* KSrCaBiO5 [Imm2]: r2SCAN+D4 (remark: doubtful: the cell and its end members may not have kept one structure) enthalpy of mixing ΔH_mix from the Immm end members KSr₂BiO₅ and KCa₂BiO₅ 9.112 meV atom⁻¹